Computed values

At the CCSD(T)//ωB97X-D3(BJ) level, the dissociation of an isolated CuF(NH2) molecule into Cu(NH2) and F⁻ upon capture of a free electron (remark: not checked against measurements) shows a 0 K thermochemical threshold energy of 0.82 eV. At the PBE0-D3(BJ)//ωB97X-D3(BJ) level, the gas-phase dissociative electron attachment e⁻ + GaMe(NMe2) → Ga(NMe2) + CH3⁻ (remark: not checked against measurements) shows a 0 K thermochemical threshold energy of 1.21 eV. At the B2GP-PLYP-D3(BJ)//ωB97X-D3(BJ) level, the F-loss channel forming BiF4⁻ in DEA to gaseous BiF5 (remark: not checked against measurements) shows a 0 K thermochemical threshold energy of -2.80 eV. According to PBE0-D3(BJ)//ωB97X-D3(BJ), the gas-phase dissociative electron attachment e⁻ + Sn(acac) → Sn⁻ + acac (acac: acetylacetonato) (remark: not checked against measurements) has a 0 K thermochemical threshold energy of 2.29 eV. According to PBE0-D3(BJ)//ωB97X-D3(BJ), the gas-phase dissociative electron attachment e⁻ + Zr(tBu)Cl3 → ZrCl3 + tBu⁻ (remark: not checked against measurements) has a 0 K thermochemical threshold energy of 2.78 eV. According to B2GP-PLYP-D3(BJ)//ωB97X-D3(BJ), the gas-phase dissociative electron attachment e⁻ + SnH2Cl2 → SnHCl2⁻ + H (remark: not checked against measurements) has a 0 K thermochemical threshold energy of -0.32 eV. At the r2SCAN-D4//ωB97X-D3(BJ) level, the dissociation of an isolated IrO(OH) molecule into Ir(OH) and O⁻ upon capture of a free electron (remark: not checked against measurements; includes a large, rough spin-orbit shift) shows a 0 K thermochemical threshold energy of 4.60 eV. At the r2SCAN-D4//ωB97X-D3(BJ) level, the gas-phase dissociative electron attachment e⁻ + ScCl3(NCMe) → ScCl3⁻ + MeCN (NCMe: acetonitrile) (remark: not checked against measurements) shows a 0 K thermochemical threshold energy of -0.45 eV. According to B2GP-PLYP-D3(BJ)//ωB97X-D3(BJ), the gas-phase dissociative electron attachment e⁻ + Ni(MeCp)(allyl) → Ni(MeCp) + allyl⁻ (remark: not checked against measurements) has a 0 K thermochemical threshold energy of 3.00 eV. At the ωB97M-V//ωB97X-D3(BJ) level, the gas-phase dissociative electron attachment e⁻ + MoCl3(OtBu) → MoCl3 + OtBu⁻ (remark: not checked against measurements) shows a 0 K thermochemical threshold energy of 1.64 eV. According to CCSD(T)//ωB97X-D3(BJ), the fragmentation of gaseous Ti(OH)4 into Ti(OH)3 and OH⁻ upon electron capture (remark: not checked against measurements) has a 0 K thermochemical threshold energy of 2.80 eV. At the PBE0-D3(BJ)//ωB97X-D3(BJ) level, the dissociation of an isolated MnO2Cl molecule into MnO2 and Cl⁻ upon capture of a free electron (remark: not checked against measurements; a ground state's spin is unsure) shows a 0 K thermochemical threshold energy of -0.36 eV.